- non-symmetric 43° GB on (-5 -3 4)_1/(0 -1 3)_2 in the θ phase of CuAl2: DFT-PBEsol (remark: not checked against measurements) interfacial energy of the grain boundary 0.47 J/m²
- Σ39 (752)[-111] symmetric tilt grain boundary in bcc Mo: DFT-PBEsol (remark: the same calculation in r2SCAN missed its lab check) specific grain boundary energy 2.062 J/m²